Computed values

Within HSE06, Ca2TiGeO6 (R-3) is found to have an E_f of -2.80 eV atom⁻¹.
Within r²SCAN, RhAsS (P2_13) is found to have a modulus of elasticity in shear of 102 GPa and a modulus of elasticity in tension of 252 GPa.
Within r²SCAN+U, Sr3La2Mn2O9 (I4mm) (remark: the magnetic order is undecided) is found to have a total magnetic moment per atom of 0.50 Bohr magnetons per atom.
Rh5Be4Ge (Cmmm) was studied in r²SCAN, where its E_f equals -0.63 eV atom⁻¹.